First-principles data

Q: What does PET-OMat-S (machine-learned potential) give for ZrNb3Si4 (Pmm2) (remark: without LO-TO splitting)?
A: The highest Γ-point phonon frequency is 387 1/cm.

Task: estimate the GFN1-xTB (tight binding) result for Ge3Si (P-4m2, No. 115) (ε_[001] = -1%, uniaxial) (remark: without LO-TO splitting).
Answer: highest Γ-point phonon frequency 321 1/cm